At the DFT-HSE06 level, SiC7 (P-43m) shows a calculated band gap of 4.20 eV.